DFT results

| compound | space group | system | method | remark | result |
|---|---|---|---|---|---|
| La2FeAlO6 | I4/m | -1.5% biaxial strain in the (001) plane | r2SCAN meta-GGA | not the ground state; doubtful: two programs disagree under PBEsol | total magnetic moment per atom 0.50 Bohr magnetons per atom |
| CdPbSSe | P3m1 | - | r2SCAN meta-GGA | - | volume 31.5 Å3/atom |
| BaSeBr | Immm | uniaxial [010] strain of -4.5% | GGA-PBEsol | - | computed Eg (direct) 1.601 eV |
| NbSn2PtTe8 | P2/m | - | r2SCAN+D3(BJ) | - | formation energy per atom -0.25 eV per atom |